{"compound": "Ge5Si", "space_group": "P21/m, monoclinic", "system": "(010) slab, H-capped slab of thickness 8.0 Å", "method": "DFT (PBEsol)", "electron affinity [eV]": 3.36}
{"compound": "MgPb2Se4Sn", "space_group": "C2/m, monoclinic", "system": "(010) slab, 8.3 Å thick", "method": "WC", "electron affinity [eV]": 3.43}
{"compound": "GaAl2Sb3", "space_group": "Cc", "system": "(010) surface, 13.0 Å film", "method": "HISS+SOC", "electron affinity [eV]": 3.99}
{"compound": "BaCuPS4", "space_group": "I-4, tetragonal", "system": "(100) slab, 6.8 Å thick", "method": "HISS", "electron affinity [eV]": 2.23}
{"compound": "Br4F2Rb2V", "space_group": "I4/mmm, tetragonal", "system": "(100) slab, 11.2 Å thick", "method": "HSE03", "electron affinity [eV]": 5.14}
{"compound": "Ag2GeS4Sr", "space_group": "I222, orthorhombic", "system": "(001) slab, 3.8 Å thick", "method": "optB88-vdW", "electron affinity [eV]": 4.04}
{"compound": "Cd5S2Se3", "space_group": "Imm2, orthorhombic", "system": "(100) slab, 4.2 Å thick", "method": "DFT (r2SCAN)", "electron affinity [eV]": 3.71}
{"compound": "Se3Ta2", "space_group": "P21/m, monoclinic", "system": "(110) slab, 8.9 Å thick", "method": "r2SCAN+SOC", "electron affinity [eV]": 3.47}
{"compound": "Ni4O5Zn", "system": "thin film exposing the (001) face, t_film ≈ 7 Å, surface ∥ parent {110}_cubic, outermost Ni → Mn", "method": "hybrid DFT (HSE06)", "remark": "doubtful", "electron affinity [eV]": 3.11}
{"compound": "TiMo2S5Se", "space_group": "Cm", "system": "sheet, 1 layer", "method": "HSE06+D3(BJ)", "remark": "doubtful: this k-mesh is coarse for a metal", "electron affinity [eV]": 5.77}
{"compound": "Hf2Se6Sn", "space_group": "P-31m, trigonal", "system": "2D sheet, 3L", "method": "r2SCAN+D3(BJ)", "electron affinity [eV]": 5.73}
{"compound": "CdZn4Se4Te", "space_group": "I-4m2", "system": "(100) surface, 8.2 Å film", "method": "DFT (PBEsol)", "electron affinity [eV]": 3.94}